Calculated properties

formula  space group  case  method  remark  mean density of states in a window of roughly ±0.4 eV centred on E_F [states/eV per atom]
Sn4S4SeTe3  No. 160  -  DFT-PBEsol  -  0.281
WMo2CrN4  P3m1  -  DFT-PBE  doubtful  0.547
PtMoSe3Te  P3m1  neutral Te-on-Pt antisite, 24-atom cell  DFT (LDA)  -  0.444
Hf2ZrTiCl12  P-31m  -  DFT (LDA)  -  0.313